{"formula": "polar orthorhombic (Pca21) HfO₂ with Sc on 12.5% of the cation sites and compensating vacancies on 3.12% of the O sites", "case": "(111) epitaxial film, +2% biaxial strain, alloy modeled by one Hf₂₈Sc₄O₆₂ SQS", "xc": "DFT (LDA)", "remark": "not checked against measurements", "⟨ε^S⟩, static relative permittivity": 23.4, "out-of-plane static relative permittivity of the film, strain-clamped": 22.6, "average ion-clamped dielectric constant ε_∞": 5.07, "static dielectric constant along the long a axis at fixed strain": 20.7, "static dielectric constant along b at fixed strain": 23.8, "static dielectric tensor component ε_33 at fixed strain, with 3 along the polar axis c": 25.6}
{"formula": "α-quartz SiO2(0001) with 9.7 geminal silanols per nm²", "case": "In atom (bonded to 3 C, and to O of the surface) of intact adsorbed InMe3, coverage 0.70 per nm²", "xc": "r²SCAN ΔSCF on r²SCAN+rVV10 geometries", "remark": "its lab check passed, but had no case like this; its calibration, in a metal, may not carry over", "In 3d5/2 XPS binding energy referred to the vacuum level of the surface before adsorption and calibrated to a single measured peak [eV]": 449.48}
{"formula": "pseudomorphic Al/Nb(110)", "case": "θ = 2 ML", "xc": "r²SCAN+rVV10", "Φ [eV]": 4.40, "min. distance, first deposited layer to substrate niobium atoms [Å]": 2.78, "mean Bader charge per first-layer atom [e]": -0.10, "abs(m_s) per atom in the topmost layer, Hirshfeld partitioning [Bohr magnetons]": 0.00}
{"formula": "the reaction (CH3)2NNH2* → CH3N(CH2)NH2* + H* on Mo(110)", "xc": "harmonic transition-state theory on rev-vdW-DF2", "remark": "this method missed its lab check on barriers", "log10(k_1/s⁻¹), forward step, T = 200 °C": 8.8, "log10(k_1/s⁻¹), forward step, T = 300 °C": 9.4, "log10(k_1/s⁻¹), forward step, T = 400 °C": 9.9, "log₁₀(k_−1/s⁻¹), reverse step, per site with θ = 1 for each reacting adsorbate, T = 300 °C": 1.5, "log10 of the reaction probability per incident gas molecule at 300 °C": 0.0}